Simulation summary

Formula  Symmetry  Case  Functional  Remark  γ$_{surf}$ [J/m²]
B4AsP3  I-42m  (001) surface  r2SCAN  may be polar  2.3